Q: What does PBE0 give for monoclinic GaInScYN$_{4}$ [P2/m, no. 10] (remark: doubtful: it includes the strain energy of another functional's geometry)?
A: The energy of mixing from YScIn2N4 and YScGa2N4 in the P2/m structure is 55.62 meV/atom.